We ran PBE on ordered Sn0.25Ge0.25Si0.5O2 (C2) and found that its average electron effective mass is 0.61 mₑ.
We ran PBEsol on GeHf2O6 (C222) and found that its average electron effective mass is 0.64 mₑ.
When HfZr2N4 (I-42d) is calculated with PBEsol, the average electron effective mass is 0.57 mₑ.
We ran r²SCAN on Sn4S6TeSe (R3m) and found that its average electron effective mass is 0.39 mₑ.